InGa4AlP6 in P3m1, trigonal | PBEsol (remark: doubtful) | average electronic part of the relative permittivity: 10.34 | n∞ (orientational average): 3.216
SrH4O2BrCl in Cm | PBEsol | average electronic part of the relative permittivity: 2.498 | n∞ (orientational average): 1.581
Sr2InRh3O8 in R3m, rhombohedral | PBEsol (remark: doubtful) | average electronic part of the relative permittivity: 6.287 | n∞ (orientational average): 2.507
AcCuOTe in P4/nmm, tetragonal | r2SCAN | average electronic part of the relative permittivity: 7.394 | n∞ (orientational average): 2.719
ST12 Si | r2SCAN | average electronic part of the relative permittivity: 19.02 | n∞ (orientational average): 4.361; vs observed: Si (Fd-3m): refractive index 3.49 (average index); Si (phase not stated): electronic permittivity 12 (below interband, above phonon frequencies)
Li4Sr3SnPbN6 in Cm, monoclinic | PBEsol (remark: doubtful) | average electronic part of the relative permittivity: 6.695 | n∞ (orientational average): 2.587
monoclinic Y2O3 in C2/m, monoclinic, strained +3.38% in shear between [100] and [010] | r2SCAN+D3(BJ) | average electronic part of the relative permittivity: 4.038 | n∞ (orientational average): 2.010; vs observed: unstrained Y2O3 (B-type, C2/m): refractive index 1.97 (at 589 nm, only one index listed); unstrained Y2O3 (Ia-3): electronic permittivity 3.72 (square of refractive index)
ordered AgIn0.5Al0.5Te2 in I-4, tetragonal | PBEsol (remark: doubtful) | average electronic part of the relative permittivity: 10.74 | directionally averaged lattice thermal conductivity κL at 300 K: 2.398 W/(m K) | lattice thermal conductivity perpendicular to the c axis at 300 K: 2.452 W/(m K) | κL along the c axis at 300 K: 2.289 W/(m K) | average lattice thermal conductivity of the isotopically pure crystal at 300 K: 2.408 W/(m K) | n∞ (orientational average): 3.277
Tl3AsO4 in P63 | PBEsol | average electronic part of the relative permittivity: 4.723 | n∞ (orientational average): 2.173 | birefringence (ne − no): 0.052
Ag2SiTeO6 in R3, rhombohedral | r2SCAN (remark: doubtful) | average electronic part of the relative permittivity: 4.151 | n∞ (orientational average): 2.038
chalcopyrite AgAlS2 in I-42d | PBEsol | average electronic part of the relative permittivity: 6.105 | n∞ (orientational average): 2.471 | birefringence (ne − no): -0.067; vs observed: refractive index 2.3 (chalcopyrite)
K4ZnSb2 in R-3m, rhombohedral, under biaxial strain of +2% in the (10-10) plane, other dimensions fixed | PBEsol (remark: doubtful) | average electronic part of the relative permittivity: 5.318 | n∞ (orientational average): 2.306
KMg4Sb3 in R-3m, rhombohedral | PBEsol (remark: doubtful) | average electronic part of the relative permittivity: 9.178 | n∞ (orientational average): 3.029
BaSrI2Br2 in Pmn21 | PBEsol | average electronic part of the relative permittivity: 4.369 | n∞ (orientational average): 2.090
ordered K0.5Rb0.5GaF3 in P1, triclinic | PBEsol | average electronic part of the relative permittivity: 2.231 | n∞ (orientational average): 1.494
CaV2O6 in C2/m, monoclinic | PBEsol | average electronic part of the relative permittivity: 3.833 | n∞ (orientational average): 1.958
ordered MgTe0.75Se0.25 in Pmm2, orthorhombic | r2SCAN | average electronic part of the relative permittivity: 4.830 | n∞ (orientational average): 2.198
Cs2SrZn2Se2S2 in C2/m | PBEsol | average electronic part of the relative permittivity: 4.936 | n∞ (orientational average): 2.222
ordered Hg0.25Mg0.75Se in P-43m, cubic | PBEsol | average electronic part of the relative permittivity: 6.112 | n∞ (orientational average): 2.472 | birefringence (ne − no): 0.000
SrMoS4 in I41/a, tetragonal | LDA+U (remark: doubtful) | average electronic part of the relative permittivity: 8.441 | n∞ (orientational average): 2.905
ordered YSc0.5In0.5N2 in Cmmm, orthorhombic, at p = 4 GPa | r2SCAN (remark: doubtful) | average electronic part of the relative permittivity: 8.508 | n∞ (orientational average): 2.917
Li2LaScTe4 in P2/m, on the lattice of Li2LaYTe4 | r2SCAN+D3(BJ) (remark: doubtful) | average electronic part of the relative permittivity: 7.722 | n∞ (orientational average): 2.779
CsTlO2 in R-3m, rhombohedral | r2SCAN+D4 | average electronic part of the relative permittivity: 5.105 | n∞ (orientational average): 2.259
Ag2SbAlTe4 in I-4 | r2SCAN (remark: doubtful) | average electronic part of the relative permittivity: 10.74 | n∞ (orientational average): 3.277